Calculated properties

## V_O–2H complex near the interface of a-SiO2 on a-InGaZnO4, in the amorphous InGaZnO4, 1.3 Å away from interface 1
HISS results
remark: one site in one model; a lower structure may be missing; the passivant doesn't stay bonded at the defect; includes a wider rearrangement of the stack; an unsure charge correction; not checked against measurements
passivation energy with respect to molecular H2 for EF at midgap of amorphous InGaZnO4 (exothermic < 0): -3.63 eV

## Si(001)/SiO2 system, Si dangling bond (backed by three Si, a model of the Pb1 centre) with added H near the interface, 0.7 Å from interface 2 on the Si side
DFT-HSE06 results
remark: one site in one model; a lower structure may be missing; this method missed its lab check
E(products) − E(reactants) for passivation by atom exchange with molecular H2, with εF at silicon midgap: -1.22 eV

## Ga-site W with added H close to the a-HfO2/a-InGa3Zn2O8 interface, in the amorphous InGa3Zn2O8, 4.0 Å away from interface 1
DFT-r2SCAN results
remark: one site in one model; includes a wider rearrangement of the stack; not checked against measurements
passivation energy with respect to molecular H2 for EF at midgap of amorphous InGa3Zn2O8 (exothermic < 0): -1.96 eV

## oxygen vacancy complexed with 2 H in the vicinity of the interface of amorphous Al2O3 with bixbyite-type In2O3(001), in the amorphous Al2O3, 5.2 Å away from interface 1
DFT-r2SCAN results
remark: one site in one model; a nearby site is lower; a lower state of another sort isn't counted; a lower structure may be missing; the passivant doesn't stay bonded at the defect; includes a wider rearrangement of the stack; not checked against measurements
reaction energy of defect passivation against H2 molecules, with EF half the band gap below the conduction band edge of bixbyite-structured In2O3 (negative for an exothermic reaction): -3.54 eV

## defect complex of an oxygen vacancy and an added hydrogen atom near the a-Al2O3/a-InGaZnO4 heterointerface, in the amorphous Al2O3, 2.0 Å away from interface 2
DFT-HSE06 results
remark: one site in one model; a lower structure may be missing; the passivant doesn't stay bonded at the defect; a nearby site is lower; a lower state of another sort isn't counted; includes a wider rearrangement of the stack; not checked against measurements
passivation energy with respect to molecular H2 for EF at midgap of amorphous InGaZnO4 (exothermic < 0): -1.78 eV

## V_O–2H complex near the interface of a-HfO2 on a-In3GaZn2O8, in the amorphous In3GaZn2O8, 0.5 Å away from interface 2
DFT-r2SCAN results
remark: one site in one model; the defect moves or rebonds away from this site; a lower structure may be missing; the passivant doesn't stay bonded at the defect; its depth differs with its charge; not checked against measurements
passivation energy with respect to molecular H2 for EF at midgap of amorphous In3GaZn2O8 (exothermic < 0): -1.33 eV

## silicon dangling bond (three carbon neighbors) with added hydrogen near the interface between SiO2 and the polar faces of 4H-SiC, distance from interface 1 0.8 Å, within 4H-SiC, (0001) Si-face in contact with SiO2
HISS results
remark: one site in one model; a lower structure may be missing; the same calculation in HSE06 missed its lab check
passivation reaction energy referenced to H2 molecules, with the Fermi level at midgap of 4H-SiC (negative = exothermic): -1.29 eV

## Ga-site Hf with added H close to the a-Al2O3/a-InGa3Zn2O8 interface, in the amorphous InGa3Zn2O8, 2.2 Å away from interface 1
DFT-r2SCAN results
remark: one site in one model; not checked against measurements
passivation energy with respect to molecular H2 for EF at midgap of amorphous InGa3Zn2O8 (exothermic < 0): -1.46 eV

## V_O–2H complex near the interface of a-Al2O3 on a-InGaZn4O7, in the amorphous InGaZn4O7, 0.2 Å away from interface 2
HISS results
remark: one site in one model; a lower structure may be missing; the passivant doesn't stay bonded at the defect; includes a wider rearrangement of the stack; not checked against measurements
passivation energy with respect to molecular H2 for EF at midgap of amorphous InGaZn4O7 (exothermic < 0): -3.61 eV